Simulation summary

| formula | symmetry | method | remark | net moment [μB/atom] |
|---|---|---|---|---|
| RaMg7Zn24O32 | P1, triclinic | r2SCANh | - | 0.00 |
| CoNiSi | Pnma, orthorhombic | r²SCAN | the magnetic order is undecided | 0.42 |
| Lu3MgCo2 | P4/mmm, tetragonal | r²SCAN | - | 0.20 |
| Cu8Si3CS12 | P1, triclinic | B3LYP | - | 0.00 |
| AgGa5Se8 | Amm2 | r2SCAN+rVV10 | - | 0.00 |
| VMo31O48 | R3, rhombohedral | r2SCAN+U | - | 0.01 |
| Sc4ZnGa3 | Amm2, orthorhombic | r²SCAN | the magnetic order is undecided | 0.17 |
| CsAu3S2 | P-3m1 | r²SCAN | - | 0.00 |
| HfCoSi | Pnma | r²SCAN | - | 0.27 |
| Ba4Nb25O40 | P2/m, monoclinic | r²SCAN | - | 0.00 |
| Zr2GeSi3 | C2221 | r²SCAN | - | 0.00 |
| CsAsSe3 | P21, monoclinic | r2SCAN+rVV10 | - | 0.00 |
| Ba7SnW16O48 | Cm, monoclinic | r2SCAN+U | the magnetic order is undecided | 0.22 |
| MnSi15N32 | R-3, rhombohedral | r²SCAN | the magnetic order is undecided | 0.06 |
| Sc2Ni15Cu2 | R-3m, rhombohedral | r²SCAN | - | 0.36 |
| Ca2RuO4 | P21/c | r²SCAN | - | 0.29 |
| VNi2Ir | I4/mmm, tetragonal | r²SCAN | - | 0.32 |
| Mg7BeGa16Te16Se16 | C2, monoclinic | HSEsol | - | 0.00 |
| Sc23Al40SbO96 | C222, orthorhombic | r²SCAN | - | 0.00 |
| Rh3Ge7 | Im-3m, cubic | r²SCAN | - | 0.00 |
| InSn2Te3 | P-3m1, trigonal | r²SCAN | - | 0.00 |
| Cu16Mg7PdGe8Te32 | I-42m, tetragonal | r2SCAN+rVV10 | - | 0.00 |
| Sc3Se | Cmcm, orthorhombic | r²SCAN | the magnetic order is undecided | 0.00 |
| HfZr31Ga16 | Fmm2, orthorhombic | r²SCAN | - | 0.00 |
| Ca2Ag2Al | Immm, orthorhombic | r²SCAN | - | 0.00 |
| Cu2ZnSiSe3S | Cm, monoclinic | HSE06+D3 | - | 0.00 |
| KTbTe2 | R-3m, rhombohedral | r²SCAN | 4f moments left out | 0.00 |
| Hg2Cd2ZnTe5 | Cm | r2SCAN+rVV10 | - | 0.00 |
| Ca3Si2O7 | P21/c | r2SCAN+rVV10 | - | 0.00 |
| Ca2CuGe | Amm2, orthorhombic | r²SCAN | - | 0.00 |
| Y5CuPb3 | P63/mcm | r2SCAN+rVV10 | - | 0.00 |
| AuAsI | P-1 | r2SCAN+rVV10 | - | 0.00 |